First-principles data

cubic cadmium telluride in No. 216, in shear on (111) along [11-2], other stresses relaxed by r2SCAN meta-GGA => length of the most stretched Cd–Te bond at 38.5% shear strain 2.905 angstrom, length of the most stretched Cd–Te bond at 42% shear strain 2.917 angstrom, length of the most stretched Cd–Te bond at 45.5% shear strain 2.932 angstrom, length of the most stretched Cd–Te bond at 49% shear strain 2.949 angstrom, length of the most stretched Cd–Te bond at 51.3% shear strain 2.960 angstrom, length of the most stretched Cd–Te bond at 52.5% shear strain 2.967 angstrom